Simulation summary

Formula; Space group; System; Functional; Result
alpha-SnWO₄; -; -; AMSET without the carriers' screening of phonons (r2SCAN's bands fitted to HSE06's, with spin-orbit coupling); "relative contribution of polar optical phonons to electron scattering in the pure crystal at 900 K 88 %; AMSET n-type PF_best/PF_worst at 900 K and the optimal doping for the best axis 29.5; peak n-type thermoelectric power factor S²σ at 900 K along the most favorable axis, from AMSET 5.4 μW/(cm K²); σ (AMSET, n_e = 10¹⁹ cm⁻³, T = 900 K) 2 S/cm; μ_e (n = 10¹⁹ cm⁻³, 900 K, AMSET) 1 cm2/V·s"
HgGeN₂; Pna2₁; -; AMSET without the carriers' screening of phonons (r2SCAN's bands fitted to HSE06's, with spin-orbit coupling); "relative contribution of polar optical phonons to electron scattering in the pure crystal at 900 K 98 %; AMSET n-type PF_best/PF_worst at 900 K and the optimal doping for the best axis 1.3; peak n-type thermoelectric power factor S²σ at 900 K along the most favorable axis, from AMSET 5.1 μW/(cm K²); σ (AMSET, n_e = 10¹⁹ cm⁻³, T = 900 K) 105 S/cm; μ_e (n = 10¹⁹ cm⁻³, 900 K, AMSET) 65 cm2/V·s"
Tl₂CdSnTe₄; I4̄2m; -; AMSET without the carriers' screening of phonons (r2SCAN's bands fitted to HSE06's, with spin-orbit coupling); "relative contribution of polar optical phonons to electron scattering in the pure crystal at 900 K 97 %; AMSET n-type PF_best/PF_worst at 900 K and the optimal doping for the best axis 1.1; peak n-type thermoelectric power factor S²σ at 900 K along the most favorable axis, from AMSET 14.1 μW/(cm K²); σ (AMSET, n_e = 10¹⁹ cm⁻³, T = 900 K) 26 S/cm; μ_e (n = 10¹⁹ cm⁻³, 900 K, AMSET) 16 cm2/V·s"
Mg₂CdZn₂Se₅; Imm2; -; AMSET without the carriers' screening of phonons (r2SCAN's bands fitted to HSE06's, with spin-orbit coupling); "relative contribution of polar optical phonons to electron scattering in the pure crystal at 900 K 96 %; AMSET n-type PF_best/PF_worst at 900 K and the optimal doping for the best axis 1.1; peak n-type thermoelectric power factor S²σ at 900 K along the most favorable axis, from AMSET 4.5 μW/(cm K²); σ (AMSET, n_e = 10¹⁹ cm⁻³, T = 900 K) 73 S/cm; μ_e (n = 10¹⁹ cm⁻³, 900 K, AMSET) 46 cm2/V·s"
CaCu₂O₄; I4₁/a; -; AMSET without the carriers' screening of phonons (r2SCAN's bands fitted to HSE06's, with spin-orbit coupling); "relative contribution of polar optical phonons to electron scattering in the pure crystal at 900 K 96 %; AMSET n-type PF_best/PF_worst at 900 K and the optimal doping for the best axis 1.2; peak n-type thermoelectric power factor S²σ at 900 K along the most favorable axis, from AMSET 8.5 μW/(cm K²); σ (AMSET, n_e = 10¹⁹ cm⁻³, T = 900 K) 5 S/cm; μ_e (n = 10¹⁹ cm⁻³, 900 K, AMSET) 3 cm2/V·s"
CsYZnTe₃; Cmcm; -; AMSET without the carriers' screening of phonons (r2SCAN's bands fitted to HSE06's, with spin-orbit coupling); "relative contribution of polar optical phonons to electron scattering in the pure crystal at 900 K 98 %; AMSET n-type PF_best/PF_worst at 900 K and the optimal doping for the best axis 419.0; peak n-type thermoelectric power factor S²σ at 900 K along the most favorable axis, from AMSET 15.9 μW/(cm K²); σ (AMSET, n_e = 10¹⁹ cm⁻³, T = 900 K) 10 S/cm; μ_e (n = 10¹⁹ cm⁻³, 900 K, AMSET) 6 cm2/V·s"
Y₄Al₄O₁₁; P1; -; AMSET without the carriers' screening of phonons (r2SCAN's bands fitted to HSE06's, with spin-orbit coupling); "relative contribution of polar optical phonons to electron scattering in the pure crystal at 900 K 98 %; AMSET n-type PF_best/PF_worst at 900 K and the optimal doping for the best axis 1.8; peak n-type thermoelectric power factor S²σ at 900 K along the most favorable axis, from AMSET 1.9 μW/(cm K²); σ (AMSET, n_e = 10¹⁹ cm⁻³, T = 900 K) 1 S/cm; μ_e (n = 10¹⁹ cm⁻³, 900 K, AMSET) 1 cm2/V·s"
Ruddlesden-Popper Ba2PbO4; I4/mmm; -; AMSET without the carriers' screening of phonons (r2SCAN's bands fitted to HSE06's, with spin-orbit coupling); "relative contribution of polar optical phonons to electron scattering in the pure crystal at 900 K 99 %; AMSET n-type PF_best/PF_worst at 900 K and the optimal doping for the best axis 12.0; peak n-type thermoelectric power factor S²σ at 900 K along the most favorable axis, from AMSET 3.0 μW/(cm K²); σ (AMSET, n_e = 10¹⁹ cm⁻³, T = 900 K) 9 S/cm; μ_e (n = 10¹⁹ cm⁻³, 900 K, AMSET) 6 cm2/V·s"
chalcopyrite MgGeP₂; -; -; AMSET without the carriers' screening of phonons (r2SCAN's bands fitted to HSE06's, with spin-orbit coupling); "relative contribution of polar optical phonons to electron scattering in the pure crystal at 900 K 93 %; AMSET n-type PF_best/PF_worst at 900 K and the optimal doping for the best axis 1.2; peak n-type thermoelectric power factor S²σ at 900 K along the most favorable axis, from AMSET 40.7 μW/(cm K²); σ (AMSET, n_e = 10¹⁹ cm⁻³, T = 900 K) 56 S/cm; μ_e (n = 10¹⁹ cm⁻³, 900 K, AMSET) 35 cm2/V·s"
In₄Se₃S; Cm; temperature: 900, bands: hse06, carriers: electrons, doping: 19; AMSET without the carriers' screening of phonons (r2SCAN's bands fitted to HSE06's, with spin-orbit coupling); "relative contribution of polar optical phonons to electron scattering in the pure crystal at 900 K 93 %; electron POP scattering rate at 900 K (undoped crystal) 85.8 per ps; AMSET thermopower at n = 10¹⁹ cm⁻³ and T = 900 K -206 μV/K"
Zn3BeTe4; I-42m; temperature: 900, bands: hse06, carriers: electrons, doping: 19; AMSET without the carriers' screening of phonons (r2SCAN's bands fitted to HSE06's, with spin-orbit coupling); "relative contribution of polar optical phonons to electron scattering in the pure crystal at 900 K 82 %; electron POP scattering rate at 900 K (undoped crystal) 112.5 per ps; σ (AMSET, n_e = 10¹⁹ cm⁻³, T = 900 K) 42 S/cm; AMSET thermopower at n = 10¹⁹ cm⁻³ and T = 900 K -489 μV/K"
K2Sn2O3; I213; -; AMSET without the carriers' screening of phonons (r2SCAN's bands fitted to HSE06's, with spin-orbit coupling); "relative contribution of polar optical phonons to electron scattering in the pure crystal at 900 K 98 %; AMSET n-type PF_best/PF_worst at 900 K and the optimal doping for the best axis 1.0; peak n-type thermoelectric power factor S²σ at 900 K along the most favorable axis, from AMSET 15.2 μW/(cm K²); σ (AMSET, n_e = 10¹⁹ cm⁻³, T = 900 K) 9 S/cm; μ_e (n = 10¹⁹ cm⁻³, 900 K, AMSET) 5 cm2/V·s"
Cu₂Al₂SeS₃; C2; -; AMSET without the carriers' screening of phonons (r2SCAN's bands fitted to HSE06's, with spin-orbit coupling); "relative contribution of polar optical phonons to electron scattering in the pure crystal at 900 K 96 %; AMSET n-type PF_best/PF_worst at 900 K and the optimal doping for the best axis 1.1; peak n-type thermoelectric power factor S²σ at 900 K along the most favorable axis, from AMSET 19.3 μW/(cm K²); σ (AMSET, n_e = 10¹⁹ cm⁻³, T = 900 K) 56 S/cm; μ_e (n = 10¹⁹ cm⁻³, 900 K, AMSET) 35 cm2/V·s"
Zn2TeS; R3m; -; AMSET without the carriers' screening of phonons (r2SCAN's bands fitted to HSE06's, with spin-orbit coupling); "relative contribution of polar optical phonons to electron scattering in the pure crystal at 900 K 95 %; AMSET n-type PF_best/PF_worst at 900 K and the optimal doping for the best axis 1.2; peak n-type thermoelectric power factor S²σ at 900 K along the most favorable axis, from AMSET 5.8 μW/(cm K²); σ (AMSET, n_e = 10¹⁹ cm⁻³, T = 900 K) 78 S/cm; μ_e (n = 10¹⁹ cm⁻³, 900 K, AMSET) 48 cm2/V·s"
NaCd4P3; R-3m; -; AMSET without the carriers' screening of phonons (r2SCAN's bands fitted to HSE06's, with spin-orbit coupling); "relative contribution of polar optical phonons to electron scattering in the pure crystal at 900 K 97 %; AMSET n-type PF_best/PF_worst at 900 K and the optimal doping for the best axis 11.5; peak n-type thermoelectric power factor S²σ at 900 K along the most favorable axis, from AMSET 10.3 μW/(cm K²); σ (AMSET, n_e = 10¹⁹ cm⁻³, T = 900 K) 108 S/cm; μ_e (n = 10¹⁹ cm⁻³, 900 K, AMSET) 67 cm2/V·s"
K4U5O15(TeO3)2; P-1; -; AMSET without the carriers' screening of phonons (r2SCAN's bands fitted to HSE06's, with spin-orbit coupling); "relative contribution of polar optical phonons to electron scattering in the pure crystal at 900 K 98 %; AMSET n-type PF_best/PF_worst at 900 K and the optimal doping for the best axis 40.9; peak n-type thermoelectric power factor S²σ at 900 K along the most favorable axis, from AMSET 0.2 μW/(cm K²); σ (AMSET, n_e = 10¹⁹ cm⁻³, T = 900 K) 0.00 S/cm; μ_e (n = 10¹⁹ cm⁻³, 900 K, AMSET) 0.0 cm2/V·s"